Calculated properties

Q: What does AM05 give for ZrNb2N [P4/nmm]?
A: The 589 nm reflectivity is 60.20 %, the index of refraction at 589 nm is 2.708, the absorption index k at 589 nm is 3.669, the index of refraction at 193 nm is 1.519 and the absorption index k at 193 nm is 2.265.

Task: estimate the r2SCAN result for Mg2Cd2CoCu3 [P4mm] (1 + 1 superlattice).
Answer: cell volume per atom 15.3 Å³ per atom